First-principles data

Randomly distributed C interstitials in nickel monosilicide (space group Pnma) (6.2 per 100 lattice sites, begun on the site that a DFT search chose) was studied in LDA on PBEsol geometries (remark: the interstitials may not be on their most stable site; a cell changed shape, which a film might not allow; not fully relaxed), where its DOS at E_F equals 0.33 states/(eV atom). Randomly placed interstitial N atoms in Ir (space group Fm-3m) (5.8 per 100 lattice sites) was studied in r²SCAN on PBEsol geometries, where its DOS at E_F equals 0.88 states/(eV atom). Within r2SCAN, a substrate-free layer, 0.24 nm thick, parallel to the (111) plane of scandium trialuminide (space group Pm-3m) (1 atomic layer) is found to have a DOS at E_F of 0.867 states/(eV atom). A substrate-free layer, 1.34 nm thick, parallel to the (110) plane of molybdenum (space group Im-3m) (6 atomic layers) was studied in PBEsol + non-self-consistent spin-orbit coupling on rescaled r²SCAN geometries, where its DOS at E_F equals 0.779 states/(eV atom). A free-standing 1.32 nm diameter [110] nanowire of Ag (space group Fm-3m) (23 atoms per repeat) was studied in PBEsol + non-self-consistent spin-orbit coupling on rescaled r²SCAN geometries, where its DOS at E_F equals 0.275 states/(eV atom). Within LDA on PBEsol geometries, amorphous TiSi (melt-quenched) (remark: a learned potential made the glass) is found to have a DOS at E_F of 0.66 states/(eV atom) and an energy above the Pnma crystal of 0.274 eV/atom. Random vacancies on the Si sublattice of ruthenium monosilicide (space group Pm-3m) (2.8 per 100 lattice sites, or 6% of the Si sites) was studied in r²SCAN on PBEsol geometries, where its DOS at E_F equals 0.19 states/(eV atom). Within r²SCAN on PBEsol geometries, randomly distributed C interstitials in nickel monoaluminide (space group Pm-3m) (11.8 per 100 lattice sites, begun on the site that a DFT search chose) (remark: the interstitials may not be on their most stable site; many interstitials left their starting site; the lattice partly rebuilt itself on relaxing; a cell changed shape, which a film might not allow; not fully relaxed) is found to have a DOS at E_F of 0.35 states/(eV atom). A substrate-free layer, 1.72 nm thick, parallel to the (111) plane of zirconium nitride (space group Fm-3m) (13 atomic layers, both faces Zr-terminated) was studied in r2SCAN (remark: magnetic here, unlike the bulk, perhaps spuriously; functionals differ widely on its moments), where its DOS at E_F equals 0.412 states/(eV atom). Within PBEsol, anti-site disordering in Al8Mo3 (space group C2/m) (long-range order parameter 0.75, where 1 is ordered and 0 random) (remark: a cell changed shape, which a film might not allow) is found to have a DOS at E_F of 0.37 states/(eV atom) and an excess energy per atom over the defect-free crystal of 0.138 eV per atom. Within r²SCAN on PBEsol geometries, amorphous Ta36Al54N10 (melt-quenched) (remark: a learned potential made the glass) is found to have a DOS at E_F of 0.43 states/(eV atom). Within PBEsol + non-self-consistent spin-orbit coupling on rescaled r²SCAN geometries, a substrate-free layer, 0.66 nm thick, parallel to the (0001) plane of niobium disilicide (space group P6_222) (3 atomic layers) is found to have a DOS at E_F of 0.742 states/(eV atom).